At the r2SCAN meta-GGA level, YScIn2N4 [C2/m] (remark: doubtful) shows a hole effective mass mh* harmonically averaged over directions of 0.436 m_0.
According to DFT (PBEsol), Li₂HgSiSe₂Te₂ [Fmm2, #42] (remark: doubtful) has a hole effective mass mh* harmonically averaged over directions of 0.676 m_0.
At the HSEsol level, LiCuGa2Se2S2 [C2] shows a hole effective mass mh* harmonically averaged over directions of 0.458 m_0, a G_Hill of 28.49 GPa, an aggregate Young's modulus Y (VRH) of 74.04 GPa, a frequency of the highest optical mode at Γ in the computed cell of 409.1 cm^-1, a ΔH_mix relative to LiCuGa₂Se₄ (I4̄) and LiCuGa₂S₄ (I4̄) of 5.506 meV/atom and a Poisson's ratio (Hill) of 0.299.
At the r2SCAN+D3(BJ) level, Ge₄As₃PSe₄ [P1, #1] shows a hole effective mass mh* harmonically averaged over directions of 0.470 m_0, a frequency of the highest optical mode at Γ in the computed cell of 340.1 cm^-1 and a ΔH_mix relative to GeAsSe (C2/m) and GePSe (C2/m) of 3.064 meV/atom.
At the DFT (PBEsol) level, LiSbSe2 [R-3m] shows a hole effective mass mh* harmonically averaged over directions of 0.658 m_0, a G_Hill of 26.57 GPa, an aggregate Young's modulus Y (VRH) of 66.21 GPa, an elastic stiffness constant C11 of 90.60 GPa and an elastic stiffness constant C12 of 27.05 GPa.
According to SCAN, CaAl₂B₂O₇ [R32, #155] (remark: doubtful) has a hole effective mass mh* harmonically averaged over directions of 4.447 m_0.
According to MGGAC, PtP2 [C2/c] has a hole effective mass mh* harmonically averaged over directions of 0.592 m_0.
At the r2SCAN meta-GGA level, Mg2Cd4ZnTe7 [R3m] shows a hole effective mass mh* harmonically averaged over directions of 0.330 m_0.
According to DFT (PBEsol), MgAsSe₂Br [C2/m, #12] (remark: doubtful) has a hole effective mass mh* harmonically averaged over directions of 0.706 m_0.
At the DFT (PBEsol) level, CaPdO3 [P63mc] shows a hole effective mass mh* harmonically averaged over directions of 1.997 m_0.
According to HSE06+D3(BJ), InSiTe2S [C2] has a hole effective mass mh* harmonically averaged over directions of 0.461 m_0, a G_Hill of 20.48 GPa, an aggregate Young's modulus Y (VRH) of 51.53 GPa, a frequency of the highest optical mode at Γ in the computed cell of 549.4 cm^-1, a ΔH_mix relative to InSiTe₃ (P3̄1m) and InSiS₃ (P3̄1m) of 16.07 meV/atom and a Poisson's ratio (Hill) of 0.258.
At the r2SCAN+D3(BJ) level, Na₂CdTiO₄ [I4̄, #82] shows a hole effective mass mh* harmonically averaged over directions of 2.840 m_0.